Simulation summary

Task: estimate the ωB97X-D3(BJ) result for gaseous Ag(N2) (name: (dinitrogen)silver).
Answer: Ag-N distance (center to ligand) 3.436 Å

Task: estimate the ωB97X-D3(BJ) result for gaseous Ag(NH3) (name: amminesilver).
Answer: Ag-N distance 2.497 Å